BaCa$_2$As$_2$ (No. 164) by r2SCAN+rVV10 => stiffness matrix element C$_{11}$ 70.8 GPa, stiffness matrix element C$_{12}$ 31.3 GPa, stiffness matrix element C$_{13}$ 26.6 GPa, stiffness matrix element C$_{33}$ 54.1 GPa, stiffness matrix element C$_{44}$ 31.7 GPa, stiffness matrix element C$_{14}$ -1.7 GPa
Rb2YBiS4 (P2/m) by r2SCAN+rVV10 => ΔH$_f$ -1.6 eV atom⁻¹
InV$_2$O$_5$ (No. 63) by r2SCAN+U => V atomic magnetic moment μ(V) 1.17 Bohr magnetons
CsCuNiCl$_6$ (No. 5) by hybrid DFT (HSE06) => calculated bandgap 1.0 eV